Computed values

formula & case & theory & formed H-Ge bond length in the final state (FS) [Å] \\
\hline
otherwise H-covered Ge(001)-2×1 & reaction C(CH3)3* → H* + CH2C(CH3)2(g) (β-hydride elimination; the group's β H atom goes to the Ge atom that bore the alkyl) at the two atoms of one dimer (Ge-C(CH3)3 and Ge-H), 2.56 nm² cell & r2SCAN+rVV10 & 1.54 \\